DFT results

clean Cu(100) single-crystal surface, ordered monolayer of the phosphonic acid C8H19O3P (R-PO(OH)2 → RPO3H* + ½ H2, R = octyl), 5.26 molecules/nm², 2 per cell by optB88-vdW on rev-vdW-DF2 geometries (remark: not checked against measurements; noisy by about 0.05 eV) → work function of the uncoated surface 4.84 eV
bare Mo(110), ordered monolayer of the carboxylic acid C12H24O2 (R-COOH → RCOO* + ½ H2, R = undecyl), 3.58 molecules per nm², 1 per cell by optB88-vdW on rev-vdW-DF2 geometries (remark: not checked against measurements; noisy by about 0.05 eV) → work function of the uncoated surface 4.85 eV